Calculated properties

With a hydrogen-like model (on r2SCAN+rVV10's band mass), we obtain for Sb at the Se position (Sb<sub>Se</sub>) in W<sub>3</sub>MoSe<sub>8</sub> (space group P-6m2, hexagonal) (remark: a hydrogen-like estimate) a defect's acceptor level, above the valence-band top of 0.10 eV and a defect's deepest level, from the nearer band edge of 0.10 eV.
Calculations on Ag on Zn's site in MgZnSi2As4 (space group I-4) with r2SCAN, against HSE06's band edges yield a defect's acceptor level, above the valence-band top of 0.50 eV, a defect's deepest level, from the nearer band edge of 0.50 eV, a peak of the defect's emission of 1.20 eV and a defect's classical barrier to capture of 3.23 eV.
Calculations on a N interstitial (N<sub>i</sub>) in In<sub>7</sub>AlSb<sub>8</sub> (space group F-43m, cubic) with r2SCAN+rVV10, against HSE06's band edges yield a defect's acceptor level, above the valence-band top of 0.38 eV and a defect's deepest level, from the nearer band edge of 0.21 eV.
With r2SCAN+rVV10, against HSE06's band edges, we obtain for B vacancy in zinc-blende BP (space group F-43m) a defect's acceptor level, above the valence-band top of 0.94 eV and a defect's deepest level, from the nearer band edge of 0.94 eV.
With r2SCAN+rVV10, against HSE06's band edges, we obtain for Ge at the As position (Ge<sub>As</sub>) in MgBeSn<sub>2</sub>As<sub>4</sub> (space group I-4, tetragonal) a defect's acceptor level, above the valence-band top of 0.54 eV and a defect's deepest level, from the nearer band edge of 0.54 eV.
With r2SCAN, against HSE06's band edges, we obtain for Ba on Sc's site in Sc2S3 (space group Fddd) a defect's acceptor level, above the valence-band top of 0.13 eV and a defect's deepest level, from the nearer band edge of 0.13 eV.
Calculations on Ag at the Ca position (Ag<sub>Ca</sub>) in anti-Ruddlesden–Popper Ca<sub>4</sub>Bi<sub>2</sub>O with a hydrogen-like model (on r2SCAN+rVV10's band mass) (remark: a hydrogen-like estimate) yield a defect's acceptor level, above the valence-band top of 0.01 eV and a defect's deepest level, from the nearer band edge of 0.01 eV.
Calculations on Ag at the Zn position (Ag<sub>Zn</sub>) in Cd<sub>7</sub>ZnTe<sub>8</sub> (space group F-43m, cubic) with r2SCAN+rVV10, against HSE06's band edges yield a defect's acceptor level, above the valence-band top of 0.17 eV, a defect's deepest level, from the nearer band edge of 0.17 eV, a peak of the defect's emission of 1.38 eV and a defect's classical barrier to capture of 8.61 eV.
With r2SCAN+rVV10, against HSE06's band edges, we obtain for Ag at the Mg position (Ag<sub>Mg</sub>) in MgZnTe<sub>2</sub> (space group P-4m2, tetragonal) a defect's acceptor level, above the valence-band top of 0.63 eV and a defect's deepest level, from the nearer band edge of 0.63 eV.
Calculations on Ca at the Bi position (Ca<sub>Bi</sub>) in Bi<sub>4</sub>As<sub>2</sub>Se<sub>3</sub> (space group P-3m1, trigonal) with a hydrogen-like model (on r2SCAN+rVV10's band mass) (remark: a hydrogen-like estimate) yield a defect's acceptor level, above the valence-band top of 0.00 eV and a defect's deepest level, from the nearer band edge of 0.00 eV.
With r2SCAN+rVV10, against HSE06's band edges, we obtain for Si on Te's site in Zn5Te4Se (space group P3m1) a defect's acceptor level, above the valence-band top of 0.38 eV and a defect's deepest level, from the nearer band edge of 0.38 eV.
Calculations on Zn at the In position (Zn<sub>In</sub>) in CdIn<sub>2</sub>SiAs<sub>4</sub> (space group I-42m, tetragonal) with a hydrogen-like model (on r2SCAN+rVV10's band mass) (remark: a hydrogen-like estimate) yield a defect's acceptor level, above the valence-band top of 0.02 eV and a defect's deepest level, from the nearer band edge of 0.02 eV.
Calculations on Cu at the Zn position (Cu<sub>Zn</sub>) in Zn<sub>2</sub>Sn<sub>2</sub>Sb<sub>3</sub>As (space group C2, monoclinic) with a hydrogen-like model (on r2SCAN+rVV10's band mass) (remark: a hydrogen-like estimate) yield a defect's acceptor level, above the valence-band top of 0.02 eV and a defect's deepest level, from the nearer band edge of 0.02 eV.
Calculations on Si at the As position (Si<sub>As</sub>) in Be<sub>2</sub>Ge<sub>2</sub>As<sub>3</sub>P (space group C2, monoclinic) with a hydrogen-like model (on r2SCAN's band mass) (remark: a hydrogen-like estimate) yield a defect's acceptor level, above the valence-band top of 0.04 eV and a defect's deepest level, from the nearer band edge of 0.04 eV.
Calculations on Ag at the Zn position (Ag<sub>Zn</sub>) in CdZn<sub>2</sub>Se<sub>3</sub> (space group Cc, monoclinic) with r2SCAN+rVV10, against HSE06's band edges yield a defect's acceptor level, above the valence-band top of 0.70 eV and a defect's deepest level, from the nearer band edge of 0.70 eV.
Calculations on Ag at the Cd position (Ag<sub>Cd</sub>) in Cd<sub>4</sub>OS<sub>3</sub> (space group Pmn2<sub>1</sub>, orthorhombic) with r2SCAN, against HSE06's band edges yield a defect's acceptor level, above the valence-band top of 1.10 eV and a defect's deepest level, from the nearer band edge of 0.67 eV.